At the HSE06 level, a (10-10) film of Ba2LaAg6 (about 7 Å thick ({11-20} on the underlying hexagonal axes), with Au for the outermost Ag) shows an electron work function of 2.76 eV. According to PBEsol, a (100) slab of InIr in C2/m (17.4 Å film) (remark: doubtful: the cells may differ in a second way, such as a distortion that only some of them made, so their differences needn't come from the stated change) has an electron work function of 4.56 eV. According to PBEsol, a (11-20) slab of Ga4CoRu2Sc in R-3m (4.2 Å film) has an electron work function of 4.25 eV. According to LDA, a (110) film of ZrAg4 (about 14 Å thick ({210} on the underlying cubic axes)) has an electron work function of 4.83 eV. According to HSE03, a (010) slab of HfSc5N6 in C2/m (14.2 Å film) has an electron work function of 2.00 eV. At the vdW-DF-C09 level, a (100) slab of SnHf8 in I4/mmm (9.5 Å film) shows an electron work function of 3.10 eV. According to HSE06, a (010) slab of Co3WTi2Ge3 in Amm2 (5.2 Å film) (remark: doubtful) has an electron work function of 3.91 eV. According to r²SCAN, a (11-20)-cut slab of CuY2As2 (about 8 Å thick (on the ordered crystal's own axes), with Ag for the outermost Cu) has an electron work function of 3.85 eV. At the GAM level, Cl substituting for S (site 1 of 3) in a sheet of InAlS3 (1 in 24) (remark: doubtful) shows an electron work function of 4.35 eV. At the HSE06 level, a (0001) slab of Ru2Mo in P63/mmc (13.0 Å film) shows an electron work function of 4.49 eV. At the PBEsol level, bismuth on the tellurium site (Bi_Te) (site 1 of 4) in a sheet of Sb2STe2 (1 in 8) shows an electron work function of 4.99 eV. According to r2SCAN+rVV10, a 2D form of TaSiTe in P4/nmm (1 layer) has an electron work function of 4.29 eV. At the WC level, the (11-20) surface of Na2Nb2Se3S in P3m1 (3.5 Å film) shows an electron work function of 3.87 eV. At the HISS level, a (10-11) slab of Sn4SbP2 in R-3m (10.5 Å film) shows an electron work function of 4.70 eV. According to PBEsol, a (100) slab of CoLaGeN in P4/nmm (5.7 Å film) has an electron work function of 3.29 eV. According to PBEsol+SOC, a (0001) slab of AlCo2Fe2 in R-3m (4.1 Å film) has an electron work function of 4.00 eV. At the r²SCAN level, a (100) slab of Ga2AuIrLa in P4/nmm (6.4 Å film) shows an electron work function of 3.94 eV. According to PBEsol, a (101) slab of L10 PtV (15.4 Å film) has an electron work function of 5.10 eV. At the HSE06 level, a (010) slab of FeSr2O3 in Immm (7.6 Å film) (remark: doubtful: the run may have ended in a false, metastable or unconverged electronic or spin state) shows an electron work function of 2.67 eV. At the r²SCAN level, a (110)-cut slab of AgZrMg (about 12 Å thick (on the ordered crystal's own axes), with Au for the outermost Ag) shows an electron work function of 3.96 eV. According to r²SCAN, a (100) slab of NiCoFeMn in I-4m2 (6.9 Å film) (remark: doubtful) has an electron work function of 4.60 eV. At the HSEsol level, a (10-10) slab of In5Sr in P6/mmm (4.5 Å film) (remark: doubtful) shows an electron work function of 4.20 eV. According to mBEEF, a (110) slab of BiRu2Sc in Fm-3m (4.5 Å film) has an electron work function of 3.59 eV. According to r2SCAN+D3(BJ), the (001) surface of TiVGe in I4/mmm (20.8 Å film) has an electron work function of 3.43 eV. According to r²SCAN, a (11-20) slab of GaCu2NiSc4 in R-3m (4.5 Å film) has an electron work function of 3.54 eV. At the r²SCAN level, a (100) slab of CuNiNb6 in I4/mmm (4.6 Å film) shows an electron work function of 4.37 eV. At the r²SCAN level, a (10-10)-cut slab of InRh2Ba (about 12 Å thick (on the ordered crystal's own axes), with Cu for the outermost Rh) shows an electron work function of 3.28 eV. According to BEEF-vdW, a (110) slab of ZnAgTi4 in P4/mmm (6.2 Å film) has an electron work function of 4.29 eV. According to r²SCAN, a (110) slab of AlFeMnV in F-43m (4.0 Å film) (remark: doubtful) has an electron work function of 4.50 eV. According to LDA, the (10-11) surface of Au2Sn3 in R-3c (11.7 Å film) has an electron work function of 4.68 eV. At the HSE06 level, a 2D form of CrV3Se8 in R-3m (1 layer) (remark: doubtful) shows an electron work function of 5.77 eV. According to HSEsol, a 2D form of Nb3Se2 has an electron work function of 4.14 eV.